Calculations on ScAsO₃ [Pnma] with G0W0 with the Bethe-Salpeter equation (from r2SCAN) yield a lowest direct exciton energy (G0W0+BSE) of 4.14 eV and a calculated exciton binding energy included in the optical gap of 0.48 eV. Calculations on GaIn₃O₆ [R-3] with G0W0 with the Bethe-Salpeter equation (from r2SCAN) yield a lowest direct exciton energy (G0W0+BSE) of 3.23 eV and a calculated exciton binding energy included in the optical gap of 0.18 eV. With G0W0 with the Bethe-Salpeter equation (from r2SCAN), we obtain for scheelite HfGeO₄ a lowest direct exciton energy (G0W0+BSE) of 6.45 eV and a calculated exciton binding energy included in the optical gap of 0.59 eV. With G0W0 with the Wannier-Mott model (from r2SCAN), we obtain for ZrSeS [P3m1] a lowest direct exciton energy (G0W0+BSE) of 2.21 eV. With G0W0 with the Wannier-Mott model (from r2SCAN), we obtain for GaS [R-3m] (remark: with the binding by the Wannier-Mott model) a lowest direct exciton energy (G0W0+BSE) of 2.87 eV. Calculations on Al₂InN₃ [P6₃mc] with G0W0 with the Wannier-Mott model (from r2SCAN) yield a lowest direct exciton energy (G0W0+BSE) of 2.69 eV. Calculations on PbGeO₃ [R-3] with G0W0 with the Bethe-Salpeter equation (from r2SCAN) yield a lowest direct exciton energy (G0W0+BSE) of 4.42 eV and a calculated exciton binding energy included in the optical gap of 0.51 eV. With G0W0 with the Bethe-Salpeter equation (from r2SCAN), we obtain for Na₂SeO₄ [P2₁/c] a lowest direct exciton energy (G0W0+BSE) of 3.60 eV and an E_b (lowest singlet exciton, G0W0 QP levels) of 1.16 eV. With G0W0 with the Wannier-Mott model (from r2SCAN), we obtain for Sc₂GeTe₄ [C2/m] (remark: with the binding by the Wannier-Mott model) a lowest direct exciton energy (G0W0+BSE) of 1.39 eV. Calculations on wolframite TaInO₄ [P2/c] with G0W0 with the Bethe-Salpeter equation (from r2SCAN) yield a lowest direct exciton energy (G0W0+BSE) of 5.25 eV and a calculated exciton binding energy included in the optical gap of 0.66 eV.